r2SCAN predicts that Sr4Pd4Si3 (space group C2/c) has an average net Bader charge per Sr atom of 1.34 e, an average net Bader charge per Pd atom of -1.05 e and an average net Bader charge per Si atom of -0.39 e. r2SCAN predicts that La3PtGe3 (space group C2/m) has an average net Bader charge per La atom of 1.42 e, an average net Bader charge per Pt atom of -1.35 e and an average net Bader charge per Ge atom of -0.96 e. r2SCAN predicts that La2Sn3 (space group P4/mbm) has an average net Bader charge per La atom of 1.38 e and an average net Bader charge per Sn atom of -0.92 e. r2SCAN predicts that orthorhombic Pd2 Sc1 Sn2 (space group Pmmn, #59) has an average net Bader charge per Sc atom of 1.61 e, an average net Bader charge per Pd atom of -1.00 e and an average net Bader charge per Sn atom of 0.19 e. r2SCAN+rVV10 predicts that triclinic Ga1 Se2 (space group P1̄, #2) has an average net Bader charge per Ga atom of 1.06 e and an average net Bader charge per Se atom of -0.53 e. r2SCAN predicts that CsSn2(AsO4)3 (space group R-3c) has an average net Bader charge per Cs atom of 0.91 e, an average net Bader charge per Sn atom of 2.75 e, an average net Bader charge per As atom of 2.92 e and an average net Bader charge per O atom of -1.26 e. r2SCAN+rVV10 gives SrAuScTe3 (space group Cmcm) an average net Bader charge per Sr atom of 1.49 e, an average net Bader charge per Au atom of -0.46 e, an average net Bader charge per Sc atom of 1.71 e and an average net Bader charge per Te atom of -0.91 e. r2SCAN gives Mg3ReN4 (space group Pmn21) an average net Bader charge per Mg atom of 1.70 e, an average net Bader charge per Re atom of 2.11 e and an average net Bader charge per N atom of -1.80 e. r2SCAN+rVV10 gives orthorhombic As3 O1 Sr3 Ta1 (space group Pnma, #62) an average net Bader charge per Sr atom of 1.48 e, an average net Bader charge per Ta atom of 1.75 e, an average net Bader charge per As atom of -1.62 e and an average net Bader charge per O atom of -1.33 e. r2SCAN+U gives orthorhombic Ge1 Mg1 Mn1 O4 (space group Imma, #74) an average net Bader charge per Mg atom of 1.75 e, an average net Bader charge per Mn atom of 1.51 e, an average net Bader charge per Ge atom of 2.48 e and an average net Bader charge per O atom of -1.44 e. r2SCAN predicts that orthorhombic Sc6 Se4 Sn1 (space group Cmcm, #63) has an average net Bader charge per Sc atom of 1.43 e, an average net Bader charge per Sn atom of -2.29 e and an average net Bader charge per Se atom of -1.57 e. r2SCAN predicts that tetragonal Ga5 In1 Zn1 (space group P4/mmm, #123) has an average net Bader charge per Zn atom of -0.04 e, an average net Bader charge per In atom of 0.19 e and an average net Bader charge per Ga atom of -0.03 e. r2SCAN+rVV10 gives monoclinic Hf1 Se4 Ta1 (space group P2/m, #10) an average net Bader charge per Hf atom of 1.99 e, an average net Bader charge per Ta atom of 1.80 e and an average net Bader charge per Se atom of -0.95 e. r2SCAN+rVV10 gives triclinic Ba11 Nb6 S28 (space group P1, #1) an average net Bader charge per Ba atom of 1.53 e, an average net Bader charge per Nb atom of 2.01 e and an average net Bader charge per S atom of -1.03 e. r2SCAN predicts that monoclinic Ag3 Ca2 Zn1 (space group Cm, #8) has an average net Bader charge per Ca atom of 1.39 e, an average net Bader charge per Ag atom of -0.81 e and an average net Bader charge per Zn atom of -0.34 e. r2SCAN gives Re2C (space group P63/mmc) an average net Bader charge per Re atom of 0.59 e and an average net Bader charge per C atom of -1.17 e.